formula, space group, system, method, remark, E_surf [J/m2]
(100) orthorhombic CoP surface, -, 10.0 Å thick film, DFT (PBEsol), -, 2.33
(010) Mg3ZnO4 surface, #12, 4.5 Å thick film, MACE-MPA-0+D3(BJ) (machine-learned potential), -, 2.40
TaVO5, P21/m, "(010) surface, 3.7 Å film", PET-OMat-S (machine-learned potential), -, 0.47
(010) CoFe2 surface, #65, 5.9 Å thick film, MEAM (force field), -, 2.39
(0001) corundum-type In2O3 surface, #167, 9.7 Å thick film, DFT (PBE), doubtful: it includes the strain energy of another functional's geometry, 1.11
(110) Ni2GeSi surface, #25, 6.8 Å thick film, DFT-LDA, doubtful: it includes the strain energy of another functional's geometry, 1.27
In4GaAs4Sb, R3m, "(11-20) surface, 6.5 Å film", DFT (PBEsol), -, 0.57
(11-20) Nb2WCN2 surface, #156, 8.8 Å thick film, PET-OMAD-S (machine-learned potential), -, 3.09
(100) Co2Cu surface, #12, 9.0 Å thick film, RPBE, doubtful: it includes the strain energy of another functional's geometry, 1.69
(10-10) ThRhGa surface, #189, 6.1 Å thick film, r2SCAN meta-GGA, -, 1.50
(010) In4P3As surface, #8, 8.4 Å thick film, PET-MAD-S 1.6 (machine-learned potential), -, 0.59
(001) BaH2 surface, #62, 11.6 Å thick film, r2SCAN meta-GGA, doubtful: it includes the strain energy of another functional's geometry, 0.52